Computed values

Q: What does DFT-r2SCAN give for PrIrP (space group I41md)?
A: The incompressibility is 145 GPa.